Computed values

β-Ge3N4 (P63/m)
functional: PET-OMAD-S (machine-learned potential)
structural energy difference relative to the I-43d form: -46.81 meV/atom

β-Si3N4, starting from the P63 structure
functional: DFT (LDA)
structural energy difference relative to the I-43d form: -77.42 meV/atom